Computed values

1. Mo1 Nb1 Ni2 Ti4 (space group P4/mmm, no. 123): PBEsol elastic constant C33 254.1 GPa, elastic constant C44 54.65 GPa, Hill-averaged Poisson ratio 0.352, longitudinal acoustic velocity (polycrystalline average) 5.774 km/s, transverse sound velocity v_t of the polycrystalline aggregate 2.756 km/s, θ_D^el 378.1 K